Calculated properties

According to DFT (r2SCAN), the (11-20) surface of Ti2WMoC4 in R3m (4.6 Å film) has a mean distance to the nearest neighbour of 2.073 Å, a distance between the film's outermost nuclei of 3.254 Å and a shortest distance between two atoms of 2.030 Å. According to hybrid DFT (HSE06), rhombohedral F3Ga(10-10) (film 7.2 angstroms in thickness) has a mean distance to the nearest neighbour of 1.796 Å, a distance between the film's outermost nuclei of 8.571 Å and a shortest distance between two atoms of 1.705 Å.